| compound | symmetry | functional | remark | bulk elastic modulus [GPa] |
|---|---|---|---|---|
| trigonal InGa5P5As | P3m1, trigonal | PET-OMat-S+D3(BJ) (machine-learned potential) | - | 75 |
| tetragonal ordered SrMg0.5Zn0.5 | P4/mmm, tetragonal | HISS | - | 21 |
| In4Al2PSb5 | P3m1 | PET-MAD-S 1.6 (machine-learned potential) | - | 48 |
| triclinic WVZrSnS8 | P-1, triclinic | DFT-PBEsol | - | 38 |
| W3GeSi2 | P4/mmm | DFT-PBEsol | - | 237 |
| monoclinic CuCdInS3 | Cm, monoclinic | PET-OMAD-S (machine-learned potential) | - | 67 |
| ZrNbAlC | P-6m2 | DFT-PBEsol | - | 160 |
| rhombohedral LaMgAuAg | R3m, rhombohedral | MACE-MPA-0 (machine-learned potential) | - | 60 |
| defect zinc-blende Si3P4 | - | DFT-PBEsol | - | 75 |
| tetragonal TaAu4 | I4/m, tetragonal | DFT-PBEsol | - | 198 |
| Zr2S | P-3m1 | PET-OMAD-S (machine-learned potential) | - | 116 |
| BaSr2Zn | I4/mmm | PET-MAD-S 1.6 (machine-learned potential) | - | 14 |
| trigonal RbSrSbCl6 | P312, trigonal | DFT-PBEsol | - | 12 |
| orthorhombic Ti6CuRu2Zn3 | Cmmm, orthorhombic | DFT-PBEsol | - | 156 |
| tetragonal K2GaF5 | P4/mmm, tetragonal | DFT-PBEsol | - | 26 |
| SrMgAg2In2 | P-3m1 | PET-MAD-S 1.6 (machine-learned potential) | - | 47 |
| Ba2Zn4Al2SiGe | Amm2 | DFT-PBEsol | - | 60 |
| tetragonal TiIrPt2 | P4/mmm, tetragonal | PET-OMat-S (machine-learned potential) | - | 252 |
| tetragonal CsRbAg2S2 | P4mm, tetragonal | PBEsol+D4 | - | 30 |
| tetragonal Pd6FeCoAg4 | I4/mmm, tetragonal | EAM (force field) | not the ground state | 152 |
| tetragonal Na4Be4AsP3 | I4mm, tetragonal | DFT-PBEsol | - | 51 |
| hexagonal ordered In0.25Al0.75S | P63mc, hexagonal | rVV10 | - | 35 |
| rhombohedral Sn3MgSSe3 | R3m, rhombohedral | PET-OMat-S (machine-learned potential) | - | 36 |
| trigonal Li5Cd4 | P-3m1, trigonal | DFT-PBEsol | - | 36 |
| cubic Ti4Pt4Si3Ge | P-43m, cubic | DFT (r2SCAN) | - | 177 |
| tetragonal Nb3Mo2Co | P4/mmm, tetragonal | DFT-PBEsol | - | 225 |
| tetragonal CaWS4 | I41/a, tetragonal | DFT-PBEsol | - | 42 |
| orthorhombic ordered CaGe0.5Si0.5 | Amm2, orthorhombic | DFT-PBEsol | - | 54 |
| monoclinic SrNb2O6 | C2/m, monoclinic | MACE-MPA-0+D3(BJ) (machine-learned potential) | - | 90 |
| Cd4HgSeTe4 | R3m | DFT-PBEsol | - | 43 |
| cubic BaMg3Se4 | Pm-3m, cubic | vdW-DF3-opt1 | - | 53 |
| monoclinic Ca2In4SiGe3 | Cm, monoclinic | PET-MAD-S 1.6 (machine-learned potential) | - | 50 |